formula, symmetry, case, functional, remark, result
BaPdAg2In4, R-3m, "Fe substituting for Pd, 1 in 4", BEEF-vdW, -, DOS within ~0.4 eV of E_F 0.435 states/eV per atom; near-E_F spin polarization -3.10 %; maximum site-projected spin moment 2.332 μB
ordered Sr₀.₅Ca₀.₅IrSi, #99, -, r2SCAN-L, -, DOS within ~0.4 eV of E_F 0.463 states/eV per atom
TiPt2Ga, Pmmn, -, HISS, -, DOS within ~0.4 eV of E_F 0.365 states/eV per atom
C₃Hf₅N₃Zr, #38, -, rMS-RPBEl, -, DOS within ~0.4 eV of E_F 0.214 states/eV per atom
PdS₆Ta₂, #12, -, rVV10, -, DOS within ~0.4 eV of E_F 0.135 states/eV per atom
Ge₃Zr₅, #69, "Hᵢ[0], supercell of 32 atoms", HSE06, -, DOS within ~0.4 eV of E_F 0.659 states/eV per atom
ZrNbMn2, Fm-3m, -, PBEsol, -, DOS within ~0.4 eV of E_F 0.863 states/eV per atom; near-E_F spin polarization -17.12 %; maximum site-projected spin moment 0.304 μB
Ba₄Co₂Cu₄O₄S₃Se, #38, -, PBEsol, -, DOS within ~0.4 eV of E_F 0.459 states/eV per atom; near-E_F spin polarization -51.35 %; maximum site-projected spin moment 1.692 μB; mixing enthalpy with respect to I4/mmm Ba₂Cu₂CoO₂S₂ and I4/mmm Ba₂Cu₂CoO₂Se₂ 1.798 meV/atom
AgZn₄, #139, "V_Ag[0], supercell of 25 atoms", r²SCAN, -, DOS within ~0.4 eV of E_F 0.266 states/eV per atom
Ti₂W, #164, -, r²SCAN, -, DOS within ~0.4 eV of E_F 1.328 states/eV per atom
AuPd₂Se₃, #164, -, HSE06, -, DOS within ~0.4 eV of E_F 0.219 states/eV per atom
Nb8As3P5, Cmm2, "neutral P vacancy (site 2 of 3), 32-atom cell", HSE06, -, DOS within ~0.4 eV of E_F 0.254 states/eV per atom
Sn3Si7, Imm2, "neutral Sn vacancy (site 2 of 3), 30-atom cell", mTASK, -, DOS within ~0.4 eV of E_F 0.070 states/eV per atom
TiAl3, C2/m, -, r²SCAN, -, DOS within ~0.4 eV of E_F 0.498 states/eV per atom
CoO₆Sr₃Zn, #167, -, AM05, -, DOS within ~0.4 eV of E_F 0.360 states/eV per atom; near-E_F spin polarization -77.30 %; maximum site-projected spin moment 0.758 μB
MnB2, P6/mmm, "neutral B vacancy, 24-atom cell", PBEsol, -, DOS within ~0.4 eV of E_F 0.342 states/eV per atom; total magnetic moment per cell 0.000 μB; maximum site-projected spin moment 2.064 μB
Sr2Pt3GaSi4, C222, -, LAK, -, DOS within ~0.4 eV of E_F 0.341 states/eV per atom
ordered W₀.₁₂₅Mo₀.₈₇₅, #166, "Mn_Mo (site 1 of 3), 1 out of 28", MS-B86bl, -, DOS within ~0.4 eV of E_F 0.609 states/eV per atom; near-E_F spin polarization 7.08 %; total magnetic moment per cell 3.306 μB; maximum site-projected spin moment 3.212 μB
YbRh2, Fd-3m, "neutral Rh-on-Yb antisite, 24-atom cell", OFR2, 4f moments left out, DOS within ~0.4 eV of E_F 1.205 states/eV per atom; near-E_F spin polarization -2.22 %; maximum site-projected spin moment 0.376 μB
CuGa₂Rh₄Y, #123, -, HSE06, -, DOS within ~0.4 eV of E_F 0.319 states/eV per atom
HfZrTi3N5, R3m, -, LDA, -, DOS within ~0.4 eV of E_F 0.386 states/eV per atom
Al₄Ni₂PtRu, #99, -, PBEsol, -, DOS within ~0.4 eV of E_F 0.405 states/eV per atom
ILi₂NiO₆, #146, -, PBEsol, -, DOS within ~0.4 eV of E_F 0.291 states/eV per atom; near-E_F spin polarization 58.12 %; maximum site-projected spin moment 0.678 μB
IrRh2, I41/amd, -, HSE06, -, DOS within ~0.4 eV of E_F 0.899 states/eV per atom
GaPtZr, #190, -, r2SCAN+SOC, -, DOS within ~0.4 eV of E_F 0.338 states/eV per atom
Sr2HfAlO6, Fm-3m, "neutral Al vacancy, 40-atom cell", vdW-DF, -, DOS within ~0.4 eV of E_F 0.641 states/eV per atom
CaIn₃Sc₂, #123, "La_Ca, 1 out of 4", PBEsol, -, DOS within ~0.4 eV of E_F 0.688 states/eV per atom
Ba3FeTa2O9, P-3m1, "neutral Ba vacancy (site 1 of 2), 30-atom cell", r²SCAN, -, DOS within ~0.4 eV of E_F 0.000 states/eV per atom; total magnetic moment per cell 10 μB; maximum site-projected spin moment 4.022 μB
CoPtSe₄, -, sheet, r²SCAN, -, DOS within ~0.4 eV of E_F 0.739 states/eV per atom
La2Ir3AgGa4, P-4m2, "neutral Ir interstitial, 30-atom cell", r2SCAN+SOC, -, DOS within ~0.4 eV of E_F 0.546 states/eV per atom
Zr2NbPt9, P4/mmm, -, PBEsol, "doubtful: the average over energy may be far from the value at the Fermi level itself, and can even change the other way", DOS within ~0.4 eV of E_F 0.678 states/eV per atom
In₃O₂Sr₇, #10, "V_Sr[0] (site 4 of 4), supercell of 24 atoms", r2SCAN+SOC, -, DOS within ~0.4 eV of E_F 0.485 states/eV per atom